First-principles data

zinc-blende gallium arsenide (F-43m) by at 0 K, r2SCAN → largest clamped electro-optic coefficient 2.70 pm/V, maximum clamped electro-optic figure of merit n³r 107.6 pm/V, clamped (n³r/ε)_max with ε along the field 7.887 pm/V
PtSi3P2 (P1) by r2SCAN+rVV10 → mass per unit volume 5.54 g/cc, energy above the convex hull of competing phases -59 meV atom⁻¹, crystal binding energy relative to isolated atoms 5.07 eV atom⁻¹
MgCuSn (F-43m) by r2SCAN → reflectivity difference ΔR between polarisations at λ = 633 nm 0 points, mean interband contribution to Im ε between 800 and 2500 nm 12.1, average C_abs/V of a small sphere in water (λ = 700–1350 nm) 4.1 μm² per μm³, average C_abs/V of a small sphere in water (λ = 400–700 nm) 18.2 μm² per μm³
radium nickel oxide RaNiO2 (Cmcm) by r2SCAN+U → heat of formation -1.92 eV atom⁻¹
cubic BAs (F-43m) by r2SCAN → ε∞ 9.32, lowest Γ-point optical vibrational wavenumber 698 cm^-1, maximum phonon frequency ω_max at Γ (with NAC) 700 cm^-1
hafnium iridium boride Hf2Ir6B (Fm-3m) by linear response in PBEsol → EPC constant λ 0.23
Li2Cu5Zn5 intermetallic (C2/m) by r2SCAN → heat of formation -0.10 eV atom⁻¹
HfVIr intermetallic (Cmcm), spin-orbit: if heavy by the Boltzmann equation for a metal (on r2SCAN's electron-phonon coupling, with PBEsol's spin-orbit correction) → phonon contribution to the electrical resistivity at 300 K 109.56 uOhm cm, r2SCAN electron-phonon resistivity at 300 K in the lowest-resistivity direction, including any SOC correction 86.10 uOhm cm, ρ_max/ρ_min over directions (r2SCAN, SOC-corrected where applicable) 1.73, conduction-electron mean free path at 300 K calculated with r2SCAN plus any correction for spin-orbit interaction 2.6 nm, electron transport relaxation time τtr at 300 K (Drude model, r2SCAN, incl. any SOC correction) 8.2 fs, r2SCAN square-wire resistivity ρ (w = 8 nm, T = 300 K, any SOC correction included) 112.6 uOhm cm
Ce3GeO8 (I-42m) by a photodiode's simulation (drift-diffusion, with HSE06's gap and AMSET on r2SCAN's bands) → photodiode 3 dB bandwidth 0.45 GHz, product of 3 dB bandwidth and QE 0.45 GHz, saturation current density J_sat 74.1 A/cm², photodiode quantum efficiency (QE) at 193 nm 100 %
In5S7 (C2/m) by r2SCAN, harmonic → r2SCAN-calculated lowest optical vibrational frequency at Γ (minus sign for imaginary modes) 25 cm^-1, max. phonon frequency at q = 0 (r2SCAN, without NAC) 335 cm^-1, lowest cell-doubling phonon frequency (r2SCAN, negative if imaginary) 17 cm^-1, largest-magnitude imaginary frequency in the r2SCAN phonon spectrum (shown as negative, 0 if none) 0 cm^-1, ω_max (r2SCAN) 338 cm^-1, average phonon frequency ⟨ω⟩ calculated with r2SCAN 171 cm^-1
anticotunnite cesium selenide, wavelength: 230, thickness: 2000, diameter: 80, bias: 5, gap: HSE06, bands: semilocal by a photodiode's simulation (drift-diffusion, with HSE06's gap and AMSET on r2SCAN's bands) → photodiode 3 dB bandwidth 1.82 GHz, photodiode quantum efficiency (QE) at 230 nm 100 %, product of 3 dB bandwidth and QE 1.82 GHz, saturation current density J_sat 106.4 A/cm²
BaGeTeO6 (P312), gap: G0W0 by derived from HSE06, and from the Bethe-Salpeter equation (on r2SCAN's bands, from G0W0's gap), with any spin-orbit correction → lowest bright exciton energy (incl. any SOC shift) 5.65 eV
lithium barium silicide Li2BaSi (Pmmn) by r2SCAN → shear modulus G 16 GPa, Young's modulus 41 GPa
PtGa (P213) by Ziman's formula (on r2SCAN's electron-phonon coupling, with PBEsol's spin-orbit correction) → (1/ρ)(dρ/dT) of the phonon-limited resistivity at 300 K in r2SCAN with any SOC correction 0.349 % per K
Nb5Sn intermetallic (Cmmm) by r2SCAN → shear modulus G 54 GPa, Young's modulus 147 GPa
hexagonal nickel antimonide by r2SCAN → absolute ratio of negative- to positive-Grüneisen mode contributions to thermal expansion at 300 K, calculated with r²SCAN 0.00 %, r2SCAN full-QHA average linear CTE at 300 K 14.2 ×10⁻⁶ K⁻¹, thermally induced film stress on silicon per unit temperature difference (from the r2SCAN expansion coefficient) 2.28 MPa/K
Sc4GeSe2 (Cmcm) by r2SCAN → mass per unit volume 4.59 g/cc, energy above the convex hull of competing phases 80 meV atom⁻¹, crystal binding energy relative to isolated atoms 4.90 eV atom⁻¹, DOS at EF 0.65 per eV per atom
magnesium nickel oxide Mg3NiO4 (I4/mmm) by r2SCAN+U → maximum magnetic moment on an individual atom 1.66 Bohr magnetons, magnetisation μ0M 0.00 T, energy advantage of parallel spin alignment over the best alternative arrangement -93 meV per magnetic atom
ordered Sc3.5In1.5N (Cmmm) by r2SCAN → mass per unit volume 5.11 g/cc, energy above the convex hull of competing phases 34 meV atom⁻¹, crystal binding energy relative to isolated atoms 4.86 eV atom⁻¹, DOS at EF 0.47 per eV per atom
ordered AgGaTe1.5Se0.5(20-1) (C2) by r2SCAN+rVV10 → surface energy σ 0.45 J/m²
BiAlTeO6 (P312) by derived from AMSET without the carriers' screening of phonons (r2SCAN's bands fitted to HSE06's, with spin-orbit coupling), and from the phonons' Boltzmann equation (r2SCAN) → peak n-type ZT at 900 K with the lattice thermal conductivity scaled from 300 K 0.0941
barium copper chromium fluoride Ba2CuCr2F14 (C2/c) by r2SCAN+U → shear modulus G 13 GPa, Young's modulus 36 GPa
hafnium copper germanide Hf2CuGe4 (Cmcm), (021) slab by r2SCAN+rVV10 → surface energy σ 1.77 J/m²
Ba3BiN (P63/mmc) by MPB, on r2SCAN+rVV10 with the gap of HSE06 → shortest wavelength with anomalous dispersion in a waveguide 1083 nm